Simulation summary

the gas-phase reaction Si(iPr)(OMe)3 → Si(OMe)3 + iPr was studied in ωB97M(2)//PBE0-D3(BJ), where its bond dissociation enthalpy at 298 K equals 380.1 kJ/mol.
the gas-phase reaction Ta(O)Et3 → Ta(O)Et2 + Et was studied in ωB97M-V//PBE0-D3(BJ), where its bond dissociation enthalpy at 298 K equals 310.6 kJ/mol, its Gibbs energy of reaction at 298 K and 1 bar equals 259 kJ/mol, its Gibbs energy of reaction at 500 K and 1 bar equals 221 kJ/mol and its Gibbs energy of reaction at 700 K and 1 bar equals 184 kJ/mol.